{"formula": "monoclinic Bi4HgS7", "sg": "Cm, no. 8", "xc": "r2SCAN+rVV10 shifted to the HSE06 gap", "long-wavelength refractive index": 3.40, "high-frequency dielectric constant": 11.5, "index of refraction at 589 nm": 4.20, "long-wavelength Δn": 0.299, "Δn at 589 nm": 0.626, "absorption threshold for vertical transitions at α = 1 μm⁻¹ [eV]": 2.01}
{"formula": "tetragonal K2UGeO6", "sg": "P42/m, no. 84", "xc": "r2SCAN", "elastic stiffness C16 [GPa]": 7.7}
{"formula": "Li3FeN2", "sg": "Ibam", "xc": "r2SCAN", "electron mass parallel to the a-axis [m0]": 2.6, "electron effective mass along [010] [m0]": 5.3, "conduction-band effective mass along c [m0]": 17}
{"formula": "orthorhombic Ca2Zn2Al", "sg": "Immm, no. 71", "xc": "r2SCAN", "volume-normalized absorption cross section of a small nanosphere in water (400–700 nm) [μm²/μm³]": 22, "volume-normalized absorption cross section of a small nanosphere in water (700–1350 nm) [μm²/μm³]": 4.6}
{"formula": "tetragonal YPt3P", "sg": "I4mm, no. 107", "xc": "r2SCAN", "unscreened intraband plasma energy [eV]": 3.95, "lowest plasmon energy [eV]": 15.66, "negative of the ratio of the real to the imaginary part of the permittivity at 633 nm": 0.31, "solar absorptivity of the opaque material [%]": 45, "daylight transmission at 10 nm thickness [%]": 32, "spectral width of the indefinite-permittivity range [eV]": 0.00}
{"formula": "triclinic platinum digermanide", "sg": "P-1, no. 2", "xc": "r2SCAN", "unscreened intraband plasma energy [eV]": 4.53, "minimum unscreened ħω_p over polarizations [eV]": 3.24, "lowest plasmon energy [eV]": 18.39, "solar absorptivity of the opaque material [%]": 43, "daylight transmission at 10 nm thickness [%]": 21, "spectral width of the indefinite-permittivity range [eV]": 0.00}
{"formula": "Ti2RhIr", "sg": "Fm-3m", "xc": "r2SCAN", "nearest-neighbour bond length d(Ti–Ir) [Å]": 2.68, "nearest-neighbour bond length d(Ti–Rh) [Å]": 2.68}
{"formula": "Sc3AuN", "sg": "R-3c", "xc": "r2SCAN", "interband imaginary permittivity ε″ at 3 eV": 10, "interband imaginary permittivity ε″ at 5 eV": 8.8}
{"formula": "orthorhombic CeEuAgTe3", "sg": "Cmcm, no. 63", "case": "Mössbauer signal from 151Eu nuclei", "xc": "r2SCAN+rVV10", "Eu Mössbauer isomer shift with respect to EuF3 [mm/s]": -13.1, "quadrupole coupling eQV_zz at the Eu site [mm/s]": -7.75, "principal component of the electric field gradient at the europium site [×10²¹ V/m²]": -6.17, "electric field gradient asymmetry η at the europium nucleus": 0.05}
{"formula": "cubic Rb2NaTlF6", "sg": "Fm-3m, no. 225", "xc": "r2SCAN shifted to the HSE06 gap", "absorption threshold for vertical transitions at α = 10 μm⁻¹ [eV]": 6.54, "absorption coefficient at 589 nm from direct transitions [per μm]": 0.00, "theoretical maximum power conversion efficiency of a 0.5 μm thick solar cell from direct absorption [%]": 0.0}
{"formula": "Pd8Sb3", "sg": "R-3c", "xc": "r2SCAN", "reflectance at 450 nm [%]": 48, "reflectance at 550 nm [%]": 57, "reflectance at 633 nm [%]": 59, "reflectance at 650 nm [%]": 60}
{"formula": "C6H3F3", "sg": "C2/c", "xc": "r2SCAN with spin–orbit coupling", "valence-band spin splitting [meV]": 0.00, "valence-band spin-splitting coefficient α [eV Å]": 0.00, "spin splitting Δ_CB [meV]": 0.00, "conduction-band spin-splitting coefficient α [eV Å]": 0.00}
{"formula": "monoclinic Ba2SnBr", "sg": "C2/m, no. 12", "xc": "HSE06", "calculated band gap in the presence of spin-orbit coupling [eV]": 0.00}
{"formula": "Ca2Pd6B", "sg": "P4/mmm", "xc": "r2SCAN", "unscreened intraband plasma energy [eV]": 3.42, "minimum unscreened ħω_p over polarizations [eV]": 3.35, "negative of the ratio of the real to the imaginary part of the permittivity at 633 nm": 0.04, "solar absorptivity of the opaque material [%]": 44, "daylight transmission at 10 nm thickness [%]": 23, "spectral width of the indefinite-permittivity range [eV]": 0.00}
{"formula": "orthorhombic Rb2MoO2F4", "sg": "Cmc21, no. 36", "xc": "r2SCAN", "conduction-band effective mass along c [m0]": 36, "electron effective mass along [010] [m0]": 47, "electron mass parallel to the a-axis [m0]": 50}
{"formula": "hexagonal CaRh3Zn2", "sg": "P6/mmm, no. 191", "xc": "r2SCAN", "ρλ figure of merit along the worst transport axis [×10⁻¹⁶ Ω m²]": 14.1}
{"formula": "hexagonal Sc6AlBi2", "sg": "P-62m, no. 189", "xc": "r2SCAN", "DOS at E_F with SOC [per eV per atom]": 0.69}
{"formula": "Bi4Se5S", "sg": "C2/m", "xc": "r2SCAN+rVV10", "elastic stiffness C11 [GPa]": 73.4, "elastic stiffness C12 [GPa]": 16.6, "elastic stiffness C13 [GPa]": 18.0, "elastic stiffness C22 [GPa]": 87.2, "elastic stiffness C23 [GPa]": 29.7, "elastic stiffness C33 [GPa]": 51.2}
{"formula": "monoclinic C10H10N2O2S", "sg": "Cc, no. 9", "xc": "r2SCAN+rVV10", "K_0 [GPa]": 12}
{"formula": "monoclinic LiTl2CrBr6", "sg": "P21/c, no. 14", "xc": "r2SCAN+U+rVV10", "net magnetic moment μ [Bohr magnetons per atom]": 0.0}
{"formula": "triclinic C10H28Cl4P4Si", "sg": "P-1, no. 2", "xc": "HSE06", "calculated direct band gap [eV]": 4.60, "calculated band gap in the presence of spin-orbit coupling [eV]": 4.52}
{"formula": "trigonal TlZnRuCl6", "sg": "P312, no. 149", "xc": "r2SCAN+rVV10", "Ru-projected spin moment magnitude from a calculation with spin-orbit coupling [μ_B]": 0.70}
{"formula": "tetragonal Ca2Pd4GaAl3", "sg": "P-4m2, no. 115", "xc": "r2SCAN", "average net Bader charge per Ca atom [e]": 1.44, "average net Bader charge per Pd atom [e]": -1.91, "average net Bader charge per Ga atom [e]": 0.17, "average net Bader charge per Al atom [e]": 1.53}
{"formula": "monoclinic RbSc5S8", "sg": "C2/m, no. 12", "xc": "r2SCAN with spin–orbit coupling", "SOC-corrected r2SCAN band gap [eV]": 1.87}
{"formula": "Cs2NiCrS4", "sg": "Fddd", "xc": "HSE06", "calculated direct band gap [eV]": 1.16}
{"formula": "Na2PaCl6", "sg": "P42/mnm", "xc": "r2SCAN+rVV10 shifted to the HSE06 gap", "absorption threshold for vertical transitions at α = 1 μm⁻¹ [eV]": 4.87, "calculated absorption onset relative to the band gap [eV]": 1.42, "absorption threshold for vertical transitions at α = 10 μm⁻¹ [eV]": 6.64, "absorption coefficient at 589 nm from direct transitions [per μm]": 0.00, "theoretical maximum power conversion efficiency of a 0.5 μm thick solar cell from direct absorption [%]": 0.2}
{"formula": "triclinic C19H11Cl2N3O2S", "sg": "P-1, no. 2", "xc": "r2SCAN+rVV10", "atomic volume [Å³/atom]": 11}
{"formula": "monoclinic PtRhSe4", "sg": "P2/m, no. 10", "xc": "r2SCAN+rVV10", "modulus of rigidity [GPa]": 34.2, "modulus of elasticity [GPa]": 87.8, "Poisson's ratio": 0.28, "D_calc [g/cm3]": 8.54, "modulus of hydrostatic compression [GPa]": 59.7, "universal elastic anisotropy index": 1.5}
{"formula": "tetragonal La4ScMg", "sg": "P4/mmm, no. 123", "xc": "r2SCAN", "modulus of rigidity [GPa]": 18.6, "modulus of elasticity [GPa]": 45.5, "Poisson's ratio": 0.23, "D_calc [g/cm3]": 5.16, "modulus of hydrostatic compression [GPa]": 27.4, "universal elastic anisotropy index": 3.1}
{"formula": "L10 iron palladium", "sg": "P4/mmm, no. 123", "xc": "r2SCAN", "electronic DOS at the Fermi energy [per eV per atom]": 0.61}
{"formula": "triclinic Ca3Y3N5", "sg": "P-1, no. 2", "xc": "r2SCAN", "n-type DOS effective mass [m0]": 0.33, "300 K effective density of conduction-band states N_C [cm^-3]": 4.7e+18, "energy offset of the second conduction band from the first [eV]": 0.77, "hole effective mass m_p* [m0]": 1.3, "density of states effective mass of holes [m0]": 3.7, "effective density of states at the valence band edge at 300 K [cm^-3]": 1.8e+20}
{"formula": "La4GeTe3", "sg": "Cmmm", "xc": "r2SCAN+rVV10", "K_0 [GPa]": 59}